Computed values

Q: What does B3LYP-D4/C-PCM give for B–N bond cleavage in B(NH₂)₂–NHB(NH₂)₂ (cluster model of BN) by aqueous HF₂⁻ (extra explicit waters: 3, etchant: 1 M, mechanism: associative) (remark: this method missed its lab check)?
A: The Gibbs free energy increase at 25 °C between the two points that define the ωB97M-V barrier is 60.8 kJ/mol.

Q: What does B3LYP-D4/C-PCM give for the aqueous cleavage of the Si-O bond of Si-OH at a corner of the cube Si8O12, whose other corners bear H (a cluster model of SiO2) by water (helped by H3PO4) (extra explicit waters: 3, etchant: 1 M, mechanism: associative) (remark: this method missed its lab check)?
A: The Gibbs free energy increase at 25 °C between the two points that define the ωB97M-V barrier is 80.5 kJ/mol.